Task: estimate the SevenNet-0 (machine-learned potential) result for NbSiC₂ in P6₃mc (remark: doubtful: it relaxed to a cell whose proportions differ from the given one's by over 8%).
Answer: lowest zone-centre optic mode frequency (negative when imaginary) 85.81 cm-1

Task: estimate the DFT (PBEsol) result for PdCo₂Si₆ in P3̄m1.
Answer: lowest zone-centre optic mode frequency (negative when imaginary) 82.49 cm-1

Task: estimate the MACE-MPA-0 (machine-learned potential) result for tetragonal rutile stannic oxide (ε_biax = +2% in the (001) plane).
Answer: lowest zone-centre optic mode frequency (negative when imaginary) 127.6 cm-1

Task: estimate the PBE+D3(BJ) result for gold monobromide in P4₂/ncm (uniaxial strain ∥ [100]: -1%).
Answer: lowest zone-centre optic mode frequency (negative when imaginary) 21.29 cm-1, direction-averaged optical dielectric constant 6.365 and zero-frequency electronic refractive index (directional average) 2.523